Computed values

α-BaZr(PO4)2 (C2/m)
functional: r²SCAN
modulus of rigidity (G): 36 GPa
Young's modulus: 91 GPa

Hf6ZrTi (P-6m2), (21-31) surface
functional: r²SCAN
γ_surf: 2.0 J/m²